{"formula": "AgCu5(010) slab", "sg": "Amm2, no. 38", "case": "6.6 Å thick", "xc": "DFT (PBEsol)", "specific surface energy [J m-2]": 1.62}
{"formula": "CaFeSn3", "sg": "I4mm", "xc": "MACE-MPA-0 (machine-learned potential)", "lowest zone-center optical phonon frequency (negative if imaginary) [1/cm]": 53.49}
{"formula": "Au4In3Sb", "sg": "Cm", "xc": "PET-OMat-S (machine-learned potential)", "formation energy [eV atom⁻¹]": -0.19}
{"formula": "TiRu2Ge", "sg": "Fm-3m", "xc": "WC", "remark": "doubtful: it includes the strain energy of another functional's geometry", "formation energy [eV atom⁻¹]": -0.71}
{"formula": "HfGaAl2", "sg": "Fmmm, no. 69", "xc": "DFT (r2SCAN)", "average DOS within approximately ±0.4 eV of the Fermi level [states/eV per atom]": 0.279}
{"formula": "NdPdPb2", "sg": "Cmcm, no. 63", "xc": "hybrid DFT (HSE06)", "calculated band gap Eg [eV]": 0.00}
{"formula": "CdHgTe2", "case": "Zn substituting for Hg in a sheet, 1 in 8", "xc": "AM05", "remark": "doubtful", "valence band maximum below the vacuum level [eV]": 5.30}
{"formula": "MnAuAg(110) slab", "sg": "I4mm, no. 107", "case": "4.7 Å thick", "xc": "DFT-LDA", "work function Φ [eV]": 4.82}
{"formula": "Sr6Co2C6P5N", "sg": "Pm, no. 6", "xc": "SevenNet-l3i5 (machine-learned potential)", "volume per atom [Å^3/atom]": 23.1}
{"formula": "Zr4Ru", "sg": "I4/m, no. 87", "case": "neutral Zr vacancy defect (v_Zr), periodic cell with 25 atoms", "xc": "N12", "average DOS within approximately ±0.4 eV of the Fermi level [states/eV per atom]": 1.113}
{"formula": "AuInTe2(100) slab", "sg": "P21, no. 4", "case": "13.7 Å thick", "xc": "DFT (PBEsol)", "specific surface energy [J m-2]": 0.10}
{"formula": "orthorhombic VIr(100) slab", "case": "11.5 Å thick", "xc": "DFT (r2SCAN)", "nearest-neighbor distance averaged over all atoms [Å]": 2.446, "film thickness (nucleus to nucleus) [Å]": 10.78, "minimum atomic pair distance r_min [Å]": 2.221}
{"formula": "FeV2O4", "sg": "Fd-3m", "case": "Mg substituting for Fe, 1 in 4", "xc": "v2-sregTM", "average DOS within approximately ±0.4 eV of the Fermi level [states/eV per atom]": 0.628, "spin polarisation in the vicinity of the Fermi level [%]": 95.62, "M_tot per cell [μB]": 4.002, "maximum local spin moment [μB]": 3.423}
{"formula": "VMoSiGe3", "sg": "Cm", "xc": "PET-OMat-S (machine-learned potential)", "volume per atom [Å^3/atom]": 14.7}
{"formula": "stannite Cu2ZnSnS4", "case": "Na-for-Cu substitution (Na_Cu), sublattice concentration 1/8", "xc": "hybrid DFT (HSE06)", "calculated maximum gap around the Fermi energy [eV]": 1.241, "calculated ε(lowest unoccupied) − ε(highest occupied) [eV]": 1.241}
{"formula": "YZnRhGe2(100) slab", "sg": "I-4m2, no. 119", "case": "4.0 Å thick", "xc": "HSE12s", "remark": "doubtful: it includes the strain energy of another functional's geometry", "specific surface energy [J m-2]": 1.32}